Simulation summary

Task: estimate the r2SCAN meta-GGA result for Al₃OF₇ [C2].
Answer: E_form -3.71 eV/atom

Task: estimate the r²SCAN+U result for MnFe₂F₈ [Fmmm].
Answer: E_form -2.70 eV/atom

Task: estimate the r2SCAN meta-GGA result for W₅AuBi [P4̄m2].
Answer: E_form 0.07 eV/atom

Q: What does r²SCAN+rVV10 give for Mn₃ZrS₅ [Cm]?
A: The E_form is -1.28 eV/atom.

Q: What does r2SCAN meta-GGA give for SrLa₂ZnO₅ [P42₁2]?
A: The E_form is -3.03 eV/atom.

Q: What does r2SCAN meta-GGA give for LaO(OH) (lanthanum oxyhydroxide) [P2₁/m]?
A: The E_form is -2.78 eV/atom.

Q: What does GGA-PBEsol give for Cu₉Co₈Se₁₆ [I4̄2m]?
A: The E_form is -0.15 eV/atom.

Task: estimate the r²SCAN+U result for NiGe₂O₅ [P2₁/c].
Answer: E_form -1.68 eV/atom

Q: What does r2SCAN meta-GGA give for Sr₆C [C2/m]?
A: The E_form is -0.01 eV/atom.

Q: What does r²SCAN+rVV10 give for WSe₅ [P1]?
A: The E_form is -0.27 eV/atom.

Task: estimate the r²SCAN+rVV10 result for LiCaSb [Pnma].
Answer: E_form -1.11 eV/atom

Task: estimate the r2SCAN meta-GGA result for NbCoC [P4/mmm].
Answer: E_form -0.21 eV/atom

Task: estimate the r2SCAN meta-GGA result for MgHf₃Mo [P4/nmm].
Answer: E_form 0.01 eV/atom

Q: What does r2SCAN meta-GGA give for MoPO₄·H₂O [C2/c]?
A: The E_form is -1.78 eV/atom.

Q: What does r2SCAN meta-GGA give for PtIr₂O₆ [Pnma]?
A: The E_form is -0.82 eV/atom.

Q: What does r²SCAN+rVV10 give for Ag₂Nb₂S₅ [P2₁/m]?
A: The E_form is -0.86 eV/atom.